Q: What does r²SCAN give for YAg3P2S8 in C2/c, monoclinic?
A: The electronic contribution to the dielectric constant from r2SCAN is 5.81.

Task: estimate the r²SCAN result for ordered Hf0.5Ti0.5O2 in P-1, triclinic.
Answer: electronic contribution to the dielectric constant from r2SCAN 5.32

Task: estimate the r²SCAN result for defect chalcopyrite CdIn2Te4 in I-4.
Answer: electronic contribution to the dielectric constant from r2SCAN 8.45

Q: What does r²SCAN give for alpha-gallium arsenate?
A: The electronic contribution to the dielectric constant from r2SCAN is 2.93.

Q: What does r²SCAN give for HgBeSe2 in P-4m2, tetragonal?
A: The electronic contribution to the dielectric constant from r2SCAN is 8.07.

Q: What does r²SCAN give for SiTeS in C2/m, monoclinic?
A: The electronic contribution to the dielectric constant from r2SCAN is 4.81.

Q: What does r²SCAN give for In2TeSe in P-6m2?
A: The electronic contribution to the dielectric constant from r2SCAN is 7.71.

Task: estimate the r²SCAN result for Ag2CdSiTe4 in I-4.
Answer: electronic contribution to the dielectric constant from r2SCAN 9.08

Q: What does r²SCAN give for LiBi3Si2O9 in P21/c, monoclinic?
A: The electronic contribution to the dielectric constant from r2SCAN is 3.93.

Task: estimate the r²SCAN result for CuInSiSe4 in I-4, tetragonal.
Answer: electronic contribution to the dielectric constant from r2SCAN 7.56

Q: What does r²SCAN give for Cu2CdGeTe2S2 in C2, monoclinic?
A: The electronic contribution to the dielectric constant from r2SCAN is 11.12.

Q: What does r²SCAN give for Ba2SnS4 in P21/c, monoclinic?
A: The electronic contribution to the dielectric constant from r2SCAN is 4.86.

Q: What does r²SCAN give for BaSm5Al3Si9ON20 in P1, triclinic?
A: The electronic contribution to the dielectric constant from r2SCAN is 4.93.

Task: estimate the r²SCAN result for Lu4Zr3O12 in P-1.
Answer: electronic contribution to the dielectric constant from r2SCAN 4.30

Task: estimate the r²SCAN result for AgSbSe in Pnma, orthorhombic.
Answer: electronic contribution to the dielectric constant from r2SCAN 13.76

Task: estimate the r²SCAN result for MgBeTe2 in I-42d, tetragonal.
Answer: electronic contribution to the dielectric constant from r2SCAN 6.04